DFT results

| Crystal | System | Theory | Remark | log10 of the rate constant in s⁻¹ for reaction from the adsorbed state at 25 °C | log10 of the rate constant in s⁻¹ for reaction from the adsorbed state at 250 °C | log10 of the rate constant in s⁻¹ for reaction from the adsorbed state at 600 °C |
|---|---|---|---|---|---|---|
| a-SiO2 (1.4 free OH nm⁻²) | etch step (*O)3Si(OH) + H2O(g) + H2O(g) → (*O)2Si(OH)2 + *OH + H2O(g) (H2O breaking the Si-O back bond, with a second H2O as the proton's relay), initial d(Si-O) = 1.62, 1.63, 1.65, 1.66 Å at the reacting Si, 1.66 Å bond broken, cell area 1.45 nm² | transition-state theory on r²SCAN+rVV10 | this method missed its lab check on barriers; one patch of a glass that a learned potential made; one site of one small amorphous model; the barrier may be largely the molecule's release from another site; the surface is metastable, as it has a lower form | 5.8 | 8.4 | 9.8 |